Simulation summary

With PBEsol, we obtain for B11 TiAg [P4/nmm] (+3% biaxial strain in the (001) plane) a D(E) averaged from about 0.2 eV below to about 0.2 eV above E_F of 0.442 states/eV per atom, a direction-averaged Drude plasma frequency of 4.033 eV, a Drude ħω_p (ab-plane component) of 4.483 eV, a Drude ħω_p (c-axis component) of 2.932 eV, a ⟨ρλ⟩ (orientational average) of 19.91 10⁻¹⁶ Ω m² and an ab-plane ρ × λ of 16.70 10⁻¹⁶ Ω m².

With PBEsol, we obtain for RhIrAl2 [P4/mmm] a ΔE_f of -1.01 eV atom⁻¹.

Calculations on W3Nb [Pm-3m] with LDA yield a D(E) averaged from about 0.2 eV below to about 0.2 eV above E_F of 1.450 states/eV per atom and a mean carrier speed at the Fermi energy of 3.468 10⁵ m/s.

With PBE, we obtain for 3C-SiC [F-43m] (remark: doubtful: the result may have an error that comes from the set-up or the analysis) a m_e* of 0.29 m₀. When it is measured, the electron mass is 0.31 m_e (zincblende).